DFT results

Within HSE06 hybrid DFT, a (10-10) film of La3CoAl3Si2 (about 12 Å thick (on the ordered crystal's own axes), with Sc for the outermost La) is found to have an electron work function of 3.8 eV.

Within r2SCAN meta-GGA, a cesium dopant on a barium site in barium iridium gallium nitride Ba2IrGaN (space group P4/mmm) (substitution level 1/12) is found to have a substitutional energy of 1.8 eV.

A copper dopant on a zinc site (site 1 of 2) in magnesium cadmium zinc oxide MgCd3Zn2O6 (space group Pm) (substitution level 1/4) was studied in DSH, where its calculated width of the largest electronic gap close to E_F equals 2.397 eV, its calculated E_gap (HOMO-LUMO) equals 2.397 eV, its total spin magnetic moment of the cell equals 1 μ_B and its highest spin moment of any atom equals 0.888 μ_B.

A lithium dopant on a magnesium site (site 3 of 5) in intermetallic Mg15Sc (space group P-6m2) (substitution level 1/45) was studied in r2SCAN meta-GGA, where its density of states within about 0.4 eV of the Fermi energy equals 0.451 states/eV per atom.

A lead dopant on a thallium site in intermetallic LaPdTl (space group P31m) (substitution level 1/9) was studied in HSE06 hybrid DFT, where its density of states within about 0.4 eV of the Fermi energy equals 0.517 states/eV per atom.

A (010) slab of silver cadmium gallium telluride AgCdGaTe3 (space group Cm) (8.9 Å slab) was studied in HSE06 hybrid DFT, where its calculated VBM–CBM gap equals 2.1 eV.

intermetallic Ni4Au3 (space group I4/mmm) was studied in DFT (PBEsol), where its lattice parameter along the a axis equals 2.767 Å, its lattice parameter c equals 24.26 Å, its density equals 14.77 g/cc, its mean nearest-neighbour distance equals 2.502 Å and its shortest nearest-neighbor distance equals 2.384 Å.

Within TPSS, the neutral carbon interstitial in rock-salt ScN (space group Fm-3m) (32-site supercell) is found to have a density of states within about 0.4 eV of the Fermi energy of 0.135 states/eV per atom.